AlYSi₂ (P3̄m1); PET-OMat-S (machine-learned potential); average volume per atom: 19.7 Å³/atom
IrBaK₂O₄ (I4̄m2), -2% biaxial strain in the (001) plane; DFT (r2SCAN); average volume per atom: 17.1 Å³/atom
ordered ScAs₀.₅Sb₀.₅ (P4/mmm); DFT-PBEsol; average volume per atom: 22.2 Å³/atom
Cu₁₅Ni (P6̄m2); hybrid DFT (HSE06); average volume per atom: 11.9 Å³/atom